Calculated properties

Al3AsN2 in P3m1 / SevenNet-l3i5 (machine-learned potential) (remark: doubtful: it relaxed to a cell whose proportions differ from the given one's by over 8%) / formation energy: -0.79 eV per atom
2H-zinc sulfide / PBE (remark: doubtful: it includes the strain energy of another functional's geometry) / formation energy: -0.86 eV per atom [observed: ZnS (phase not stated): formation enthalpy = -205.6 kJ/mol (298 K)]
Cu3N in P6322 / RPBE (remark: doubtful: it includes the strain energy of another functional's geometry) / formation energy: 0.49 eV per atom [observed: Cu3N (Pm-3m): formation enthalpy = 17.78 kcal/mol (298 K)]
Ag2CoSn in Pm / PBEsol / formation energy: 0.16 eV per atom